{"compound": "argutite (GeO₂)", "system": "P on the O site", "method": "HSE06", "shortest P–Ge separation, defect charge 0 [Å]": 2.14, "P displacement from the ideal lattice site, charge state 0 [Å]": 0.32, "shortest P–Ge separation, defect charge -1 [Å]": 2.12, "P displacement from the ideal lattice site, charge state -1 [Å]": 0.56}
{"compound": "cristobalite-like GeSe2", "space_group": "I-42d", "system": "P on Se's site", "method": "DD-RSH-CAM", "shortest P–Ge separation, defect charge +1 [Å]": 2.28, "P displacement from the ideal lattice site, charge state +1 [Å]": 0.90, "shortest P–Ge separation, defect charge 0 [Å]": 2.33, "P displacement from the ideal lattice site, charge state 0 [Å]": 0.19, "shortest P–Ge separation, defect charge -1 [Å]": 2.24, "P displacement from the ideal lattice site, charge state -1 [Å]": 0.10}